DFT results

* tetragonal Fe$_2$RhAu intermetallic (I4/mmm, No. 139), (100)-oriented surface, 5.7 Å film: MS-B86bl DOS within ~0.2 eV of E$_F$ 0.794 states/eV per atom, spin polarization near E$_F$ -59.78 %, highest spin moment of any atom 3.226 Bohr magnetons
* tetragonal strontium copper gallium germanide Sr$_2$Cu$_3$Ga$_4$Ge (P$\bar{4}$m2, No. 115): DFT-PBEsol ΔE$_f$ -0.3 eV atom⁻¹
* rhombohedral RhCoPt$_2$ intermetallic (R$\bar{3}$m, No. 166), (10$\bar{1}$0)-oriented surface, 7.8 Å film: DFT-r2SCAN DOS within ~0.2 eV of E$_F$ 1.079 states/eV per atom, spin polarization near E$_F$ -36.37 %, highest spin moment of any atom 2.293 Bohr magnetons
* ScGeTaO6 (P42nm), (100) surface, 4.6 Å film: r²SCAN+D3(BJ) surface energy 1.3 J/m2
* tetragonal CoRb$_5$TeO$_2$ (P4/mmm, No. 123), neutral Rb vacancy (VRb) (10-fold site), 36-atom cell, from the pure elements: DFT (LDA) (remark: doubtful: it includes the strain energy of another functional's geometry) E$_{form}$ 1.2 eV
* Mg2Pt5AsP (P4mm): DFT-r2SCAN DOS within ~0.4 eV of E$_F$ 0.282 states/eV per atom
* orthorhombic scandium gold oxide ScAuO$_3$ (Cmmm, No. 65), neutral interstitial Li atom (Li$_{\mathrm{i}}$), 30-atom cell: BEEF-vdW M$_{tot}$ per cell 0.999 Bohr magnetons, highest spin moment of any atom 0.437 Bohr magnetons
* monoclinic AlGa$_2$NAs$_2$ (Cm, No. 8), neutral Al vacancy (VAl), 36-atom cell, from the pure elements: DFT-HSE06 (remark: doubtful: it includes the strain energy of another functional's geometry) E$_{form}$ 4.7 eV